At the r2SCAN+rVV10//rev-vdW-DF2 level, the reaction Ir(C2H4)2(acac)* → Ir(CH3C(O)CC(CH3)O)(C2H4)2* + H* on Ir(211) precovered with 6.6 CH3 per nm² (1.82 nm² cell, acac: acetylacetonate) (remark: the same calculation in rev-vdW-DF2 missed its lab check on clean surfaces' barriers; the barrier may be far too high, as the path may not begin at the reactant's lowest pose; DFT didn't follow the whole path) shows an E_a from the adsorbed reactant of 1.23 eV and an apparent activation energy relative to the gas-phase reactant of 0.34 eV.
According to rev-vdW-DF2, the reaction Ru(PhEt)(chd)* → Ru(chd)* + PhEt* on Ru(10-15) precovered with 11.8 H per nm² (1.69 nm² cell, PhEt: ethylbenzene, chd: 1,3-cyclohexadiene) (remark: this method missed its lab check on clean surfaces' barriers; an adsorbate's ring lies on the surface, and has nearly left its metal; the barrier may be too high, as the path starts above the reactants' lowest state) has an E_a from the adsorbed reactant of 0.47 eV.